DFT results

crystal  space group  case  functional  calculated band gap [eV]  measured
NbWGe2Si2  C2/m  -  r2SCAN+rVV10  0.0  -
Bi1 Co1 Ti1 (110)  F-43m  slab thickness = 10.5 Å  PBEsol  0.2  -
Mo1 Pt1  -  slab cut parallel to the (100) plane, ~11 Å thick ({0001} of the parent hexagonal lattice), outermost Mo replaced by Co  PBE  0.0  -
CoAg  R-3m  (10-10) surface, 5.4 Å film  BLYP  0.0  -
In1 P1  -  slab cut parallel to the (110) plane, film thickness ~8 Å  PBE  1.3  -
orthorhombic SnSe  Pnma  -  LDA  0.5  band gap 0.9 eV (orthorhombic)
N3 Sc2 Y1 (10-10)  P-3m1  slab thickness = 5.6 Å  LDA  0.0  -
alpha-TiNI  -  atomically thin sheet, layer count 1  PBE+rVV10L  0.0  -